DFT results

At the PBE level, Li$_3$Mg$_2$ (P$\bar{1}$) shows an electronic DOS in a window of about ±0.4 eV centered on the Fermi energy of 0.450 states/eV per atom. According to WC, the point defect Ga$_{\mathrm{Au}}$ in Pd$_3$Au$_2$CuSn$_6$ (P$\bar{3}$m1) (25% Ga doping) has an electronic DOS in a window of about ±0.4 eV centered on the Fermi energy of 0.407 states/eV per atom.